DFT results

formula, space group, case, experiment, method, result
LaAg4Sn, F-43m, -, -, DFT (PBEsol), electronic density of states near the Fermi level (within about 0.4 eV) 0.494 states/eV per atom
Mg2CdS2Se, Cmc21, "(010) surface, 7.1 Å film", -, MACE-MPA-0 (machine-learned potential), surface energy per unit area 0.4 J/m²
CdZn5Te6, P3m1, "neutral Te vacancy (site 5 of 6), 36-atom cell", -, hybrid DFT (HSE06), computed widest DOS gap near the Fermi level EF 1.893 eV; computed HOMO-LUMO energy gap ΔEHL 1.893 eV
Y3RhIn2Al3, P-62m, "(10-10) surface plane, 18.5 Å film", -, DFT (PBEsol), work function 3.6 eV
AuSn, Pnma, "(100) surface, 4.3 Å film", -, DFT (r2SCAN), electronic density of states near the Fermi level (within about 0.2 eV) 0.483 states/eV per atom
ScAl2, P6/mmm, "(11-20) surface plane, 13.4 Å film", -, mBEEF, electronic density of states near the Fermi level (within about 0.2 eV) 0.452 states/eV per atom
LiH3Se2O6, Pc, "neutral O vacancy defect (VO) (site 3 of 6), 48-atom cell", "undoped LiH3Se2O6 (Pc): optical gap 4.9 eV (single crystal, 298 K, approximate value, optical absorption edge)", r2SCAN0, computed widest DOS gap near the Fermi level EF 5.593 eV; computed HOMO-LUMO energy gap ΔEHL 5.593 eV
Cs2CrF6, -, "slab model of the (110) surface, about 13 Å thick, with Br for the outermost F", -, hybrid DFT (HSE06), electronic density of states near the Fermi level (within about 0.2 eV) 0.066 states/eV per atom; near-EF spin polarization 39.70 %; largest atomic spin magnetic moment 2.444 μ_B